Calculated properties

1. Ni2As (space group Fm-3m): r²SCAN E_f -0.2 eV per atom
2. AlAuLiSc (space group F-43m): PBEsol ε_s 25
3. Cu4LiSc (space group F-43m): PET-OMAD-S (machine-learned potential) compression modulus 100 GPa
4. ordered Al0.5In0.5P0.25As0.25Sb0.5 (space group Fmm2), uniaxial strain ∥ [100]: -1%: r2SCAN+D3(BJ) ΔE vs. the undeformed cell 0.766 meV per atom, uniaxial stress σ (positive in tension) -0.897 GPa